tetragonal Ni₂PtRh (space group No. 123)
functional: r²SCAN
mean atomic volume: 12.8 Å³ per atom